Computed values

[r2SCAN+rVV10] otherwise H-covered Si(001) with a (2×1) reconstruction, reaction Sb(CH3)3(g) → Sb(CH3)2* + CH3* (dissociative adsorption) at neighbouring atoms of two dimers in one row (bare Si and bare Si), surface supercell of 2.36 nm²: ZPE shift of the forward reaction barrier, from the adsorbed state = -0.06 eV, zero-point vibrational contribution to the energy of the activated complex, relative to the separated reactants = -0.03 eV, ZPE shift of the initial-state adsorption energy (before reaction) = 0.02 eV, ΔZPE of reaction (separated reactants → product) = 0.03 eV